Calculated properties

tungsten aluminum nitride (WAlN2) (P3m1) | WC | mean density of states in a window of roughly ±0.4 eV centred on E_F: 0.553 states/eV per atom
platinum nickel silicide (PtNiSi2) (Pm) | r²SCAN+SOC | mean density of states in a window of roughly ±0.4 eV centred on E_F: 0.259 states/eV per atom